Calculated properties

PET-OMat-S (machine-learned potential) run on Mg2Pt5As2 in P4/mmm finished: volume = 17.2 Å³/atom
GGA-PBEsol run on Cu2 Hg1 Se4 Si1 in Pmn21, Ti at the Hg position (Ti_Hg), 1 out of 4 (remark: doubtful: the moment doesn't fit the electron count, so bands are partly filled on this k-mesh) finished: net spin moment of the cell = 1.892 μB, largest spin moment on one atom = 1.314 μB